Calculated properties

amorphous InGaZnO_x (In/Ga/Zn molar ratio 4/2/3), nearest metal to an H on metal at an O vacancy holding one H (charge +1); r²SCAN ΔSCF (remark: not checked against measurements; a learned potential made the glass; without the cell's charged background, about 0.2 eV higher per unit of positive charge; some sites include a lasting rearrangement of the glass); average Ga 2p binding energy shift for 7 sites occupied by Ga, with respect to the Ga average in the defect-free film: 0.30 eV; minimum Ga 2p core-level binding-energy shift over 7 Ga sites (relative to the Ga mean in the defect-free film): 0.17 eV; XPS binding-energy shift of Ga 2p from the gallium average in the defect-free film (highest value among 7 sites where the probed atom is Ga): 0.54 eV; average Zn 2p binding energy shift for 4 sites occupied by Zn, with respect to the Zn average in the defect-free film: 0.39 eV; minimum Zn 2p core-level binding-energy shift over 4 Zn sites (relative to the Zn mean in the defect-free film): 0.29 eV; XPS binding-energy shift of Zn 2p from the zinc average in the defect-free film (highest value among 4 sites where the probed atom is Zn): 0.48 eV
amorphous InGaZnO_x (In/Ga/Zn molar ratio 1/3/6), Ga atom (neighbours O at 1.78, 1.81, 1.87 and 1.92 Å; nearest metal Zn at 2.84 Å), defect-free, melt-quenched sample 2; r²SCAN ΔSCF (remark: not checked against measurements; a learned potential made the glass); Ga 2p core-level shift (CLS) from the mean Ga binding energy in the pristine film: 0.36 eV
amorphous InGaZnO_x (In/Ga/Zn molar ratio 1/2/1), Ga atom (neighbours O at 1.79, 1.80, 1.85 and 1.89 Å; nearest metal Ga at 2.90 Å; 2.4 Å from the defect) at interstitial H (charge +1; as a hydroxyl; nearest metals Ga at 2.4 Å, In at 2.6 Å, In at 2.7 Å, In at 2.9 Å and In at 3.0 Å); HSE06 ΔSCF on r²SCAN geometries (remark: not checked against measurements; a learned potential made the glass; without the cell's charged background, about 0.2 eV higher per unit of positive charge); Ga 2p core-level shift (CLS) from the mean Ga binding energy in the pristine film: 0.05 eV
amorphous InGaZnO4 of low density (4.75 g/cm³), Ga atom (with a share of the trapped electrons; neighbours O at 1.82, 1.88 and 1.90 Å; nearest metal Zn at 2.59 Å; 1.62 Å from the defect) at an O vacancy (charge 0; the missing O was bonded to 2 Ga and 1 Zn; nearest metals Zn at 1.3 Å, Ga at 1.6 Å, Ga at 1.7 Å, Ga at 3.5 Å and In at 3.8 Å); r²SCAN ΔSCF (remark: not checked against measurements; a learned potential made the glass); Ga 2p core-level shift (CLS) from the mean Ga binding energy in the pristine film: -0.32 eV
Si₃N₄ on the polar planes of GaN, Ga atom (bonded to 1 H at 1.61 Å and 3 N at 1.95 to 1.97 Å; 0.6 Å into the GaN from the interface at the Ga face (0001) of GaN) in a stack; PBEsol ΔSCF on HSE06 geometries (remark: atoms' shifts narrowly missed their lab check; one small model of the interface); Ga 2p binding energy shift relative to the average inside the GaN layer: -0.06 eV; initial-state Ga 2p binding-energy shift with respect to the average line position in the GaN interior: 0.03 eV; ΔBE(Ga 2p) from final-state screening (vs. GaN interior average): -0.09 eV
gallium nitride, point defect V_N, charge +1, atom: Ga with 3 N at 1.93 to 1.94 Å, 1.9 Å from the defect; r²SCAN ΔSCF (remark: such values missed their lab check, which had only other elements); Ga 2p core-level shift (CLS) referenced to the ideal bulk crystal: 0.62 eV; Ga 2p BE shift due to initial-state effects, relative to the perfect lattice: 0.98 eV; final-state contribution to the Ga 2p core-level shift relative to the perfect crystal: -0.36 eV
a-Ga-Zn-O (cation ratio Ga:Zn = 1:2), Ga atom (with a share of the trapped electrons; neighbours O at 1.82, 1.89 and 1.89 Å; nearest metal Ga at 2.52 Å; 1.57 Å from the defect) at an O vacancy (charge 0; the missing O was bonded to 2 Ga and 1 Zn; nearest metals Ga at 1.5 Å, Ga at 1.6 Å, Zn at 2.0 Å, Zn at 2.7 Å and Zn at 3.6 Å); r²SCAN ΔSCF (remark: not checked against measurements; a learned potential made the glass); Ga 2p core-level shift (CLS) from the mean Ga binding energy in the pristine film: -0.34 eV
amorphous In-Ga-Zn oxide (In:Ga:Zn = 2:1:2), Ga atom (neighbours O at 1.81, 1.82, 1.86 and 1.91 Å; nearest metal Ga at 3.20 Å), defect-free, quenched sample 1; r²SCAN ΔSCF (remark: not checked against measurements; a learned potential made the glass); Ga 2p core-level shift (CLS) from the mean Ga binding energy in the pristine film: 0.28 eV
amorphous InGaZnO_x (In/Ga/Zn molar ratio 3/2/1), Ga atom (neighbours O at 1.85, 1.85 and 1.89 Å; H at 1.60 Å; nearest metal Ga at 3.03 Å; 1.6 Å from the defect) at an O vacancy holding one H (charge +1; as H on metal; the missing O was bonded to 2 In, 1 Ga and 1 Zn; nearest metals Ga at 1.9 Å, Zn at 2.5 Å, In at 2.7 Å, In at 3.1 Å and In at 3.6 Å); r²SCAN ΔSCF (remark: not checked against measurements; a learned potential made the glass; without the cell's charged background, about 0.2 eV higher per unit of positive charge); Ga 2p core-level shift (CLS) from the mean Ga binding energy in the pristine film: -0.11 eV
β-gallium(III) oxide [C2/m, #12], In_Ga–Gaᵢ pair, charge +1, on the Ga site with 6 O at 1.94 to 2.07 Å, atom: Ga with 4 O at 1.86 to 2.13 Å and 1 Ga at 2.26 Å, part of the defect; r²SCAN ΔSCF (remark: such values missed their lab check, which had only other elements); Ga 2p XPS chemical shift vs. the mean of all gallium sites in the defect-free crystal: -0.30 eV; initial-state contribution to the Ga 2p core-level shift relative to the average over Ga sites in the perfect crystal: 0.34 eV; final-state relaxation contribution to the Ga 2p BE shift from the perfect-lattice Ga site average: -0.64 eV
amorphous InGaZnO_x (In/Ga/Zn molar ratio 3/1/1), Ga atom (neighbours O at 1.85, 1.87, 1.89, 2.05 and 2.06 Å; nearest metal Zn at 2.90 Å), defect-free, melt-quenched sample 3; HSE06 ΔSCF on r²SCAN geometries (remark: not checked against measurements; a learned potential made the glass); Ga 2p core-level shift (CLS) from the mean Ga binding energy in the pristine film: 0.06 eV
a-In-Ga-O (cation ratio In:Ga = 1:5), Ga atom (neighbours O at 1.88, 1.88 and 1.90 Å; H at 1.53 Å; nearest metal Ga at 2.93 Å; 1.53 Å from the defect) at interstitial H (charge -1; as H on metal; nearest metals Ga at 1.5 Å, Ga at 2.8 Å, Ga at 3.1 Å, Ga at 3.3 Å and In at 3.4 Å); r²SCAN ΔSCF (remark: not checked against measurements; a learned potential made the glass; usually not the lowest form at this charge; without the cell's charged background, about 0.2 eV higher per unit of positive charge); Ga 2p core-level shift (CLS) from the mean Ga binding energy in the pristine film: -0.64 eV
amorphous InGaZnO_x (In/Ga/Zn molar ratio 1/4/1), Ga atom (neighbours O at 1.85, 1.85, 1.89 and 1.89 Å; nearest metal Ga at 2.98 Å; 2.15 Å from the defect) at an O vacancy (charge +2; the missing O was bonded to 1 In and 2 Ga; nearest metals Ga at 1.7 Å, Ga at 2.1 Å, In at 2.8 Å, Zn at 3.0 Å and Ga at 3.4 Å); LAK ΔSCF on r²SCAN geometries (remark: not checked against measurements; a learned potential made the glass; without the cell's charged background, about 0.2 eV higher per unit of positive charge); Ga 2p core-level shift (CLS) from the mean Ga binding energy in the pristine film: 0.71 eV
amorphous In-Ga-Zn oxide (In:Ga:Zn = 2:2:1), Ga atom (with a share of the trapped electrons; neighbours O at 1.87, 1.89 and 1.94 Å; nearest metal In at 2.65 Å; 4.68 Å from the defect) at interstitial H (charge -1; as a hydroxyl; nearest metals Ga at 2.3 Å, In at 2.5 Å, In at 2.7 Å, In at 2.9 Å and Zn at 3.2 Å); HSE06 ΔSCF on r²SCAN geometries (remark: not checked against measurements; a learned potential made the glass; metals trap two of the electrons, and in HSE06 such forms are almost never as stable as charge +1; without the cell's charged background, about 0.2 eV higher per unit of positive charge); Ga 2p core-level shift (CLS) from the mean Ga binding energy in the pristine film: -0.42 eV
SiO2 on the polar faces of GaN, Ga atom (bonded to 1 H at 1.74 Å and 4 N at 1.97 to 2.08 Å; bonded to the added H; 1.2 Å into the GaN from the interface at the N face (000-1) of GaN) at interstitial H (charge -1; 2.0 Å into the GaN from the interface at the N face (000-1) of GaN) in a stack; PBEsol ΔSCF on HSE06 geometries (remark: atoms' shifts narrowly missed their lab check; one small model of the interface); Ga 2p CLS vs. the mean BE in the defect-free GaN interior: -0.44 eV; Ga 2p initial-state shift with respect to the average binding energy in the interior of the GaN without the defect: -0.53 eV; core-hole screening term in the gallium 2p photoemission shift from the mean line inside the GaN before the defect is introduced: 0.09 eV
a-Ga-Zn-O (cation ratio Ga:Zn = 1:1), metal with a share of the trapped electrons at an O vacancy holding one H (charge -1; with two electrons trapped on metals); HSE06 ΔSCF on r²SCAN geometries (remark: not checked against measurements; a learned potential made the glass; without the cell's charged background, about 0.2 eV higher per unit of positive charge; most sites are probably less stable than at charge +1); average Ga 2p binding energy shift for 8 sites occupied by Ga, with respect to the Ga average in the defect-free film: -0.69 eV; minimum Ga 2p core-level binding-energy shift over 8 Ga sites (relative to the Ga mean in the defect-free film): -1.20 eV; XPS binding-energy shift of Ga 2p from the gallium average in the defect-free film (highest value among 8 sites where the probed atom is Ga): -0.37 eV; average Zn 2p binding energy shift for 4 sites occupied by Zn, with respect to the Zn average in the defect-free film: -0.07 eV; minimum Zn 2p core-level binding-energy shift over 4 Zn sites (relative to the Zn mean in the defect-free film): -0.55 eV; XPS binding-energy shift of Zn 2p from the zinc average in the defect-free film (highest value among 4 sites where the probed atom is Zn): 0.29 eV
amorphous InGaZnO_x (In/Ga/Zn molar ratio 2/1/3), Ga atom (with a share of the trapped electrons; neighbours O at 1.89, 1.93 and 1.96 Å; nearest metal In at 2.83 Å; 1.55 Å from the defect) at an O vacancy (charge 0; the missing O was bonded to 1 In, 2 Ga and 1 Zn; nearest metals Ga at 1.5 Å, In at 1.9 Å, Zn at 2.0 Å, Ga at 2.4 Å and In at 3.2 Å); LAK ΔSCF on r²SCAN geometries (remark: not checked against measurements; a learned potential made the glass); Ga 2p core-level shift (CLS) from the mean Ga binding energy in the pristine film: -0.52 eV
amorphous InGaZnO_x (In/Ga/Zn molar ratio 2/1/1), Ga atom (neighbours O at 1.83, 1.86 and 1.95 Å; H at 1.57 Å; nearest metal In at 3.02 Å; 1.57 Å from the defect) at interstitial H (charge -1; as H on metal; nearest metals Ga at 1.6 Å, Zn at 2.4 Å, In at 2.7 Å, In at 3.3 Å and In at 3.3 Å); r²SCAN ΔSCF (remark: not checked against measurements; a learned potential made the glass; usually not the lowest form at this charge; without the cell's charged background, about 0.2 eV higher per unit of positive charge); Ga 2p core-level shift (CLS) from the mean Ga binding energy in the pristine film: -0.10 eV
a-Ga-Zn-O (cation ratio Ga:Zn = 5:1), Ga atom (neighbours O at 1.75, 1.78 and 1.82 Å; nearest metal Ga at 3.01 Å; 2.43 Å from the defect) at an O vacancy (charge +2; the missing O was bonded to 2 Ga and 2 Zn; nearest metals Ga at 2.2 Å, Ga at 2.4 Å, Zn at 2.5 Å, Zn at 2.7 Å and Ga at 3.0 Å); LAK ΔSCF on r²SCAN geometries (remark: not checked against measurements; a learned potential made the glass; includes a lasting rearrangement of the glass; without the cell's charged background, about 0.2 eV higher per unit of positive charge); Ga 2p core-level shift (CLS) from the mean Ga binding energy in the pristine film: 1.16 eV
amorphous InGaZnO_x (In/Ga/Zn molar ratio 1/3/2), random atom, defect-free; r²SCAN ΔSCF (remark: not checked against measurements; a learned potential made the glass); mean Ga 2p core-level binding-energy shift over 12 sites (relative to the Ga mean in the defect-free film): -0.01 eV; minimum ΔEB(Ga 2p) over 12 sites, referenced to the mean for Ga in the defect-free film: -0.54 eV; XPS binding-energy shift of Ga 2p from the gallium average in the defect-free film (highest value among 12 sites): 0.33 eV; 1σ spread of the Ga 2p core-level binding-energy shift over 12 sites: 0.22 eV; mean In 3d core-level binding-energy shift over 12 sites (relative to the In mean in the defect-free film): -0.18 eV; minimum ΔEB(In 3d) over 12 sites, referenced to the mean for In in the defect-free film: -0.51 eV
a-SiO₂ on a-InGaZnO₄ (model 2), Ga atom (bonded to 4 O at 1.80 to 1.89 Å; 6.4 Å into the amorphous InGaZnO4 from the interface) in a stack; HSE06 ΔSCF (remark: atoms' shifts narrowly missed their lab check; one small model of the interface); core-level shift (CLS) of Ga 2p from its mean binding energy at interior sites of the amorphous InGaZnO₄: -0.03 eV
a-In-Ga-O (cation ratio In:Ga = 1:1), Ga atom (neighbours O at 1.82, 1.82 and 1.97 Å; H at 1.54 Å; nearest metal Ga at 2.91 Å; 1.54 Å from the defect) at an O vacancy holding two H (charge 0; as two H on metals; the missing O was bonded to 1 In and 2 Ga; nearest metals Ga at 1.9 Å, Ga at 2.0 Å, In at 2.2 Å, In at 3.5 Å and Ga at 3.7 Å); LAK ΔSCF on r²SCAN geometries (remark: not checked against measurements; a learned potential made the glass); Ga 2p core-level shift (CLS) from the mean Ga binding energy in the pristine film: 0.03 eV
germanium, Ga_Ge–Hᵢ pair, at the measured lattice, charge 0, atom: Ga with 1 H at 1.72 Å and 3 Ge at 2.40 Å, part of the defect; r²SCAN ΔSCF (remark: such values missed their lab check, which had only other elements; one k-point can split like atoms by about 0.3 eV); Ga 2p binding energy minus that of gallium substituting for germanium in charge state -1: 0.73 eV; Ga 2p initial-state CLS vs. Ga_Ge (q = -1): 0.66 eV; final-state component of the Ga 2p CLS (vs. Ga_Ge with q = -1): 0.07 eV
a-In-Ga-O (cation ratio In:Ga = 3:1), Ga atom (neighbours O at 1.83, 1.87, 1.89, 1.89 and 2.21 Å; nearest metal In at 2.82 Å), defect-free, melt-quenched sample 4; LAK ΔSCF on r²SCAN geometries (remark: not checked against measurements; a learned potential made the glass); Ga 2p core-level shift (CLS) from the mean Ga binding energy in the pristine film: 0.05 eV